Formula & Symmetry & System & Functional & Electron effective mass [mₑ] \\
\hline
ordered Sc0.6In0.4N & R-3m & uniaxially strained by -3.6% along [0001], zero transverse strain & DFT-PBEsol & 0.63 \\
KSbHf2O6 & I-42m & - & DFT-PBEsol & 0.46 \\